formula  space group  functional  elastic constant C44 [GPa]  Poisson's ratio (Hill average)  longitudinal speed of sound in a polycrystal [km/s]  transverse speed of sound in a polycrystal [km/s]  elastic Debye temperature [K]
Th₂P₂Se  P-3m1  PBEsol  51.40  0.364  3.936  1.818  208.4
AgLiBeGeS₄  I-4  PET-MAD-S 1.6 (machine-learned potential)  27.25  0.303  5.180  2.753  343.0